DFT results

crystal, space group, case, functional, calculated band gap [eV], experimental value
BaCaAu2As2, P-3m1, "(11-20) surface, 4.5 Å film", MS1, 0.78, -
InAl5P2Bi3As, P1, -, r2SCAN, 0.31, -
In2Sb2Se3Te3, C2/m, "sheet, 2 layers", HSE06+D3(BJ), 0.92, -
SrMg₅In₆ intermetallic, -, "film with its surfaces parallel to the (010) planes, approximately 7 Å in thickness, {110}-oriented with respect to the parent tetragonal axes", HSE06, 0.00, -
ytterbium copper arsenide YbCuAs₂, P4/nmm, -, HSE06, 0.00, -
(010) YAsSe surface, Pnma, 7.7-Å-thick slab, HSE12s, 0.64, -
(010) Zn₄HgSeTe₄ surface, Cm, 4.3-Å-thick slab, PBEsol, 2.09, -
CdPo, F-43m, "(110) surface, 14.2 Å film", N12-SX, 1.01, -
(110) AgP₃O₈ surface, C2/m, 12.3-Å-thick slab, HISS, 5.27, -
zinc oxide ZnO, Pbca, "(100) surface, 8.2-Å-thick slab", r2SCAN, 1.65, "bulk ZnO (adamantine, P63mc): band gap 3.3 eV (300 K)"
Ca₃Ba₃AsP₅, R3, -, evGW@r²SCAN, 1.28, -
Pt₆NiZn₂ intermetallic, Fmmm, -, PBEsol, 0.00, -
MgHg2Zn2Se5, I-4m2, "(100) surface, 8.3 Å film", HISS, 2.30, -
LaCuGa intermetallic, P-62m, "(10-10) surface, 18.2-Å-thick slab", optB86b-vdW, 0.00, -
TaB2, I41/amd, "(100) surface, 4.8 Å film", HISS, 0.00, "bulk TaB2 (phase not stated): band gap 0 eV (metallic, no gap)"
VIrGa, -, "(10-10) film, about 12 Å thick (on the ordered crystal's own axes)", PBEsol+DMFT, 0.00, -